DFT results

Compound & Symmetry & Theory & Formation energy from the elements [eV per atom] & expt. \\
\hline
SnTa & P213 & DFT-r2SCAN & 0.1 & - \\
α-GeTe & R3m & r2SCAN+D4 & 0.0 & formation enthalpy = -32.64 kJ/mol, or -0.16912 eV/atom (298 K) \\
Li2SrZn4 & I4/mmm & DFT-r2SCAN & -0.2 & - \\
zircon (O4SiZr) & - & DFT-r2SCAN & -3.4 & formation enthalpy = -2034.2 kJ/mol (zircon, 298 K) \\
HgLa2O4 & Pnma & DFT-r2SCAN & -2.8 & - \\
Fe3Ir & P4/mmm & DFT-r2SCAN & -0.1 & - \\
GeSeSn4Te4 & R3m & r2SCAN+rVV10 & -0.3 & - \\
CuScS2 & P3m1 & DFT-r2SCAN & -1.5 & - \\
Y4HfN5 & C2/m & DFT-r2SCAN & -2.0 & - \\
Co2Ga7Mg3 & C2/c & revTPSS & -0.3 & - \\
AgCaTl & P-6m2 & DFT-r2SCAN & -0.3 & - \\
CaMg5Zn2 & Immm & DFT-r2SCAN & -0.1 & - \\
cubic BaO3Pu & - & DFT-r2SCAN & -3.3 & BaO3Pu (phase not stated): formation enthalpy = -1654.2 kJ/mol (single crystal, 298 K, calorimetry) \\
Ca3Al2As4 & C2/c & r2SCAN+rVV10 & -1.1 & - \\
rock-salt CV & - & DFT-r2SCAN & -0.5 & formation enthalpy = -100.9 kJ/mol, or -0.5229 eV/atom (NaCl type) \\
Ba2MgO3 & P-3m1 & DFT-r2SCAN & -2.5 & - \\